YZnPb2 [#129]
functional: PET-OMAD-S (machine-learned potential)
lowest zone-center optical phonon frequency (negative if imaginary): 35.38 1/cm

SiO2 [#180], under uniaxial strain of +1.6% in the [0001] direction, other dimensions fixed
functional: BKS (force field)
energy relative to the unstrained structure: 2.570 meV/atom
uniaxial stress σ (positive in tension): 3.714 GPa